Relaxed structures from a DFT study of interstitial Mn in GaAlSb2 (P-4m2)

They can include metastable forms and reference structures, such as a clean host or a free molecule. Learned potentials proposed many of the starting structures, and made any amorphous part.

A periodic cell (Al12Ga12MnSb24, charge +1, net moment 4 μB), relaxed in DD-RSH-CAM with forces of up to 0.13 eV/Å left:
49
Lattice="-4.3383 -8.6766 -6.1288 4.3383 -8.6766 6.1288 -8.6766 4.3383 6.1288" pbc="T T T"
Al -6.513 -6.556 -3.066
Al -2.182 -10.996 -2.976
Al -2.158 -6.406 -2.986
Sb -2.151 -8.694 -1.584
Sb -6.432 -4.353 -1.606
Sb -2.179 -13.128 -1.473
Sb -6.517 -8.692 -1.526
Sb -2.182 -4.279 -1.472
Ga -8.598 -4.348 -0.139
Ga -4.331 -8.703 -0.022
Ga -4.355 -4.362 0.05
Sb 0.008 -15.175 1.546
Sb -4.324 -10.859 1.509
Sb 0.014 -10.864 1.519
Sb -8.711 -6.517 1.518
Sb -4.343 -6.549 1.524
Sb -0.011 -6.537 1.529
Mn -10.879 -4.365 1.456
Sb -8.698 -2.187 1.516
Sb -4.347 -2.182 1.534
Sb -0.026 -2.24 1.588
Al -6.497 -10.814 3
Al -2.161 -10.842 3.031
Al -6.512 -6.5 3.048
Al -2.177 -6.529 3.06
Al -6.514 -2.213 3.064
Al -2.207 -2.188 3.106
Sb -6.488 -13.017 4.453
Sb -6.512 -8.68 4.549
Sb -2.15 -8.701 4.572
Sb 2.159 -8.703 4.57
Sb -6.493 -4.363 4.589
Sb -2.172 -4.369 4.586
Sb -6.528 -0.027 4.555
Ga -8.64 -8.683 6.122
Ga -4.339 -8.694 6.076
Ga 0.003 -8.702 6.129
Ga -8.647 -4.359 6.119
Ga -4.327 -4.367 6.127
Ga -8.652 -0.037 6.137
Ga -4.372 -0.024 6.101
Ga -0.035 -4.367 6.151
Sb -4.338 -6.547 7.631
Sb -4.341 -2.187 7.633
Sb 0.013 -6.543 7.653
Al -2.166 -6.563 9.146
Al -6.487 -6.521 9.166
Al -6.499 -2.205 9.163
Ga -4.352 -4.386 12.19

A periodic cell (Al12Ga12MnSb24, charge +1, net moment 6 μB), relaxed in DD-RSH-CAM:
49
Lattice="-4.3383 -8.6766 -6.1288 4.3383 -8.6766 6.1288 -8.6766 4.3383 6.1288" pbc="T T T"
Al -6.497 -6.574 -3.087
Al -2.155 -10.978 -2.971
Al -2.162 -6.422 -2.971
Sb -6.368 -4.356 -1.661
Sb -2.191 -13.137 -1.476
Sb -6.503 -8.7 -1.528
Sb -2.167 -8.7 -1.53
Sb -2.163 -4.263 -1.474
Ga -8.503 -4.36 -0.122
Ga -4.343 -8.706 0.017
Ga -4.336 -4.351 0.038
Sb 0.022 -15.221 1.517
Sb -4.342 -10.881 1.53
Sb 0.008 -10.867 1.48
Sb -8.681 -6.53 1.512
Sb -4.341 -6.534 1.526
Sb -0.019 -6.52 1.514
Mn -10.841 -4.365 1.471
Sb -8.684 -2.185 1.513
Sb -4.342 -2.178 1.537
Sb 0.007 -2.188 1.542
Al -6.514 -10.852 3.047
Al -2.147 -10.833 3.01
Al -6.509 -6.516 3.053
Al -2.175 -6.529 3.06
Al -6.511 -2.196 3.058
Al -2.179 -2.18 3.078
Sb 2.062 -8.703 4.507
Sb -6.492 -13.037 4.572
Sb -6.509 -8.689 4.561
Sb -2.174 -8.701 4.572
Sb -6.502 -4.357 4.566
Sb -2.165 -4.362 4.578
Sb -6.519 -0.032 4.575
Ga 4.211 -8.704 6.018
Ga -8.654 -8.704 6.109
Ga -4.344 -8.683 6.101
Ga -0.034 -8.696 6.135
Ga -4.337 -4.357 6.106
Ga -8.646 -4.349 6.113
Ga -8.648 -0.017 6.139
Ga -4.352 -0.038 6.107
Ga -0.039 -4.376 6.157
Sb -4.333 -6.521 7.638
Sb -4.338 -2.2 7.644
Sb -0.006 -6.539 7.672
Al -6.513 -6.533 9.147
Al -2.178 -6.551 9.186
Al -6.519 -2.192 9.151

A periodic cell (Al12Ga12MnSb24, net moment 3 μB), relaxed in DD-RSH-CAM with forces of up to 0.14 eV/Å left:
49
Lattice="-4.3383 -8.6766 -6.1288 4.3383 -8.6766 6.1288 -8.6766 4.3383 6.1288" pbc="T T T"
Al -6.515 -6.555 -3.065
Al -2.165 -11.026 -2.979
Al -2.147 -6.388 -3
Sb -2.146 -8.701 -1.624
Sb -6.444 -4.356 -1.594
Sb -2.173 -13.135 -1.462
Sb -6.509 -8.699 -1.53
Sb -2.17 -4.289 -1.462
Ga -8.602 -4.329 -0.104
Ga -4.31 -8.705 -0.035
Ga -4.349 -4.358 0.056
Mn -10.813 -4.377 1.429
Sb 0.007 -15.184 1.54
Sb 0.002 -10.851 1.508
Sb -4.333 -10.85 1.512
Sb -8.712 -6.567 1.511
Sb -4.353 -6.553 1.52
Sb -0.007 -6.544 1.518
Sb -4.353 -2.179 1.545
Sb -8.696 -2.12 1.514
Sb -0.007 -2.226 1.569
Al -6.511 -10.824 3.009
Al -2.165 -10.84 3.038
Al -6.531 -6.514 3.045
Al -2.174 -6.524 3.049
Al -6.529 -2.187 3.068
Al -2.186 -2.191 3.089
Sb -6.515 -13.021 4.447
Sb -6.517 -8.684 4.552
Sb -2.154 -8.689 4.573
Sb 2.161 -8.716 4.566
Sb -6.494 -4.358 4.569
Sb -2.173 -4.366 4.585
Sb -6.52 -0.022 4.571
Ga -8.633 -8.683 6.146
Ga -4.346 -8.669 6.078
Ga 0.006 -8.705 6.129
Ga -8.658 -4.355 6.1
Ga -4.331 -4.368 6.134
Ga -4.361 -0.041 6.108
Ga -0.032 -4.369 6.163
Ga -8.638 -0.036 6.158
Sb -4.347 -6.539 7.631
Sb -4.35 -2.196 7.627
Sb -0.005 -6.551 7.66
Al -2.182 -6.563 9.16
Al -6.5 -6.541 9.168
Al -6.504 -2.209 9.172
Ga -4.358 -4.372 12.208

A periodic cell (Al12Ga12MnSb24, net moment 5 μB), relaxed in DD-RSH-CAM:
49
Lattice="-4.3383 -8.6766 -6.1288 4.3383 -8.6766 6.1288 -8.6766 4.3383 6.1288" pbc="T T T"
Al -6.494 -6.57 -3.089
Al -2.172 -10.988 -2.976
Al -2.177 -6.42 -2.983
Sb -6.374 -4.352 -1.678
Sb -2.148 -8.697 -1.574
Sb -2.224 -13.14 -1.479
Sb -6.492 -8.698 -1.525
Sb -2.196 -4.268 -1.47
Ga -8.513 -4.341 -0.149
Ga -4.297 -8.71 0.007
Ga 0.002 -4.358 0.011
Ga -4.362 -4.344 0.049
Sb 0.01 -15.192 1.523
Sb -4.343 -10.877 1.535
Sb 0.016 -10.856 1.471
Sb -8.701 -6.511 1.526
Sb -4.353 -6.531 1.531
Sb -0.012 -6.517 1.52
Mn -10.789 -4.373 1.456
Sb -8.707 -2.182 1.537
Sb -4.355 -2.176 1.548
Sb -0.02 -2.234 1.575
Al -6.516 -10.84 3.021
Al -2.135 -10.831 2.997
Al -6.518 -6.511 3.058
Al -2.172 -6.517 3.052
Al -6.524 -2.191 3.066
Al -2.19 -2.197 3.095
Sb -6.476 -13.026 4.495
Sb 2.15 -8.711 4.542
Sb -6.527 -8.693 4.562
Sb -2.149 -8.698 4.558
Sb -6.488 -4.355 4.571
Sb -2.185 -4.369 4.603
Sb -6.537 -0.019 4.573
Ga -8.686 -8.699 6.109
Ga -4.335 -8.705 6.085
Ga 0.009 -8.702 6.119
Ga -4.343 -4.368 6.139
Ga -8.644 -4.34 6.104
Ga -4.353 -0.011 6.098
Ga -0.053 -4.386 6.181
Sb -4.355 -6.55 7.639
Sb -4.351 -2.182 7.636
Sb -0.01 -6.558 7.679
Al -2.187 -6.553 9.163
Al -6.52 -6.528 9.162
Al -6.514 -2.209 9.167
Ga -4.355 -4.379 12.197
